First-principles data

DFT (r2SCAN) predicts that the (01-12) surface of LaScPd2Ge2 (P-3m1) has a work function of 3.37 eV.
HSEsol predicts that Th2S3-type Ti2O3 (Pnma) has a theoretical least direct gap of 0.96 eV, a density of 5.50 g/cm³ and an energy above competing phases of 8 meV/atom. In experiments on Ti2O3 (corundum, R-3c), the density is 4.49 g/cm³.
DFT (r2SCAN) predicts that SnTi3O8 (100) (P-421m) has a surface energy of 1.03 J/m2.
DFT (r2SCAN) gives NaAsS2 (010) (P21/c) an ionization potential of 5.51 eV.
DFT (r2SCAN) gives the (102) surface of SnGe3 (P-4m2) a surface energy of 0.94 J/m2.
DFT (r2SCAN) gives Ga24AuCo11 (I4/mmm) a shear modulus of 61 GPa and a Young's modulus of 158 GPa.
DFT (r2SCAN) gives Bi2O5Te (Aem2) a shear modulus of 28 GPa and a Young's modulus of 70 GPa.
hybrid DFT (HSE06) gives In2MgO4 (P4122) a theoretical band gap of 3.09 eV.
LDA against the same mixture relaxed again gives Al2Zr5C3 (R-3m) (compare: mixture) an energy in LDA above the mixture of its competing phases of 13 meV per atom.
an optimally tuned hybrid (PBE-based) gives PdSeO3 (C2/m) a tuned share of exact exchange at short range of 24.0 % and a spread of the Wannier function that it's tuned on of 0.96 Å².
DFT (r2SCAN) gives the (310) surface of Sc3Ga2Ge3 (I4cm) an adsorption energy of whole CH4 in r2SCAN of -0.25 eV.
r2SCAN+rVV10 predicts that the (0001) surface of alpha-Ta2C (P-3m1) has a surface energy of 3.44 J/m2.
r2SCAN+U+rVV10 predicts that orthorhombic FeBiO3 (100) (remark: about 0.4 eV less on a face of like energy) has a semilocal electron affinity of 3.79 eV and a semilocal ionisation energy of 6.00 eV.
rev-vdW-DF2 predicts that ZrNbTe4 (C2/m) has a formation energy of -0.64 eV/atom.
DFT (r2SCAN) gives Pt8Ge (I4/mmm) a shear modulus of 48 GPa and a Young's modulus of 135 GPa.
DFT (r2SCAN) predicts that PmSe (Fm-3m) has a shear modulus of 34 GPa and a Young's modulus of 89 GPa.
DFT (r2SCAN) predicts that Ir2AlO6 (101) (P42/mnm) has a surface energy of 2.25 J/m2.
DFT (r2SCAN) predicts that MnNbSi (P-62m) has a formation energy of -0.60 eV/atom.
the study of a defect (r2SCAN, against HSE06's band edges) predicts that Sb on Se's site in Al4C2SeS (I-4) has a defect's formation energy in mid-gap, under the growth that favours it of 2.56 eV.
DFT (r2SCAN) predicts that NbTaO4 (101) (I41/a) (remark: perhaps lowered by a distortion) has a surface energy of 1.35 J/m2.
DFT (r2SCAN) predicts that CoVZr (Amm2) has a volume of 15.0 Å³/atom.
DFT (r2SCAN) predicts that AlGa2Fe6 (P-3m1) has a volume of 12.4 Å³/atom.
DFT (r2SCAN) gives a neutral vacant O site in Ti4PbCa3O12 (Pm) (O-rich) a formation energy of 5.26 eV.
hybrid DFT (HSE06) predicts that InMgCuTe3 (Cm) has a theoretical band gap of 1.38 eV.